r2SCAN+rVV10 with HSE06 band edges run on Cd₂HgTe₂Se (Cmc2₁, No. 36), N atom occupying a Te lattice site finished: transition level above valence band (0/-1) = 0.03 eV, transition level below conduction band (0/-1) = 0.98 eV
r2SCAN with HSE06 band edges run on Ta₂MgO₆ (Pbcn, No. 60), O vacancy defect, crystallographic site 8d, x/a = 0.08, y/b = 0.12, z/c = 0.59 finished: transition level above valence band (+2/+1) = 3.95 eV, transition level below conduction band (+2/+1) = 1.81 eV, transition level above valence band (+1/0) = 4.42 eV, transition level below conduction band (+1/0) = 1.34 eV, transition level above valence band (0/-1) = 5.28 eV, transition level below conduction band (0/-1) = 0.48 eV
hybrid DFT (HSE06) run on CaTe₂O₅ (P2₁/c, No. 14), C atom occupying an O lattice site, crystallographic site 4e, x/a = 0.48, y/b = 0.61, z/c = 0.09 (remark: further charges may be stable) finished: transition level above valence band (0/-1) = 3.26 eV, transition level below conduction band (0/-1) = 1.45 eV, transition level above valence band (-1/-2) = 3.49 eV, transition level below conduction band (-1/-2) = 1.23 eV
hybrid DFT (HSE06) run on scheelite NbLaO₄, native Nb interstitial finished: transition level above valence band (+2/+1) = 3.49 eV, transition level below conduction band (+2/+1) = 2.29 eV, transition level above valence band (+1/0) = 4.41 eV, transition level below conduction band (+1/0) = 1.36 eV, transition level above valence band (0/-1) = 4.67 eV, transition level below conduction band (0/-1) = 1.10 eV
DD-RSH-CAM run on Zr3TiO8 (I-42m), Ti on Zr's site, site 4d at 0 0.5 0.25 finished: transition level above valence band (+3/+2) = 1.39 eV, transition level below conduction band (+3/+2) = 4.74 eV, transition level above valence band (+2/0) = 1.59 eV, transition level below conduction band (+2/0) = 4.55 eV, transition level above valence band (0/-1) = 4.09 eV, transition level below conduction band (0/-1) = 2.05 eV
r2SCAN+rVV10 with HSE06 band edges run on C₈H₁₂Br₂O₄ (P2₁/c, No. 14), O vacancy defect, crystallographic site 4e, x/a = 0.12, y/b = 0.07, z/c = 0.11 (remark: Its formation energy is below zero at every Fermi level, so either the crystal takes up this defect in bulk, or a competing phase that would limit it isn't listed) finished: transition level above valence band (0/-1) = 4.62 eV, transition level below conduction band (0/-1) = 1.06 eV
r2SCAN with HSE06 band edges run on ScCuBaS₃ (Cmcm, No. 63), La atom occupying a Ba lattice site finished: transition level above valence band (+1/0) = 1.74 eV, transition level below conduction band (+1/0) = 0.03 eV
r2SCAN+rVV10 with HSE06 band edges run on DyRbS₂ (R-3m, No. 166), Rb-on-Dy antisite defect (remark: further charges may be stable; 4f levels left out) finished: transition level above valence band (-1/-2) = 1.02 eV, transition level below conduction band (-1/-2) = 2.17 eV
r2SCAN+rVV10 with HSE06 band edges run on InBiS₃ (P2₁/m, No. 11), Bi vacancy defect finished: transition level above valence band (+2/+1) = 0.22 eV, transition level below conduction band (+2/+1) = 1.75 eV, transition level above valence band (+1/-1) = 1.02 eV, transition level below conduction band (+1/-1) = 0.95 eV, transition level above valence band (-1/-3) = 1.08 eV, transition level below conduction band (-1/-3) = 0.89 eV
r2SCAN with HSE06 band edges run on PdBaTeO₆ (P312, No. 149), Ba-on-Pd antisite defect (remark: further charges may be stable) finished: transition level above valence band (-1/-2) = 1.72 eV, transition level below conduction band (-1/-2) = 1.60 eV
r2SCAN+rVV10 with HSE06 band edges run on Cu6NbVTe8 (P-42m), Co on Nb's site (remark: further charges may be stable) finished: transition level above valence band (-1/-2) = 1.26 eV, transition level below conduction band (-1/-2) = 0.09 eV
hybrid DFT (HSE06) run on TiCaTeO₆ (P312, No. 149), Ca vacancy defect finished: transition level above valence band (+2/-2) = 1.57 eV, transition level below conduction band (+2/-2) = 2.73 eV